ordered Hf0.5Zr0.5RuBi (P-4m2, no. 115); PET-OMAD-S (machine-learned potential); enthalpy of formation -0.29 eV atom⁻¹
LiScNiSi (F-43m, no. 216); r2SCAN; electron effective mass m* 0.84 mₑ
V2WSi2 (P4/mbm, no. 127); r2SCAN; volume 13.4 A^3/atom
TiNbMoCu (F-43m, no. 216), ε_biax = +0.5% in the (001) plane; HSEsol; computed bandgap 0.00 eV
Zn2SnTe2Se2 (P2, no. 3), pressurized to 4 GPa; r2SCAN; lowest zone-center optical phonon frequency (negative if imaginary) 50.28 cm-1
SrHfO3 (Cmcm, no. 63), ε_biax = +1.5% in the (001) plane; HSE06; computed bandgap 4.58 eV [expt.: unstrained SrHfO3 (cubic perovskite, Pm-3m): band gap 6.1 eV]
ZrAgIn (Cmcm, no. 63); PET-MAD-S 1.6 (machine-learned potential); volume 20.3 A^3/atom
MoAlN2 (I41/amd, no. 141); r2SCAN+rVV10; volume 9.3 A^3/atom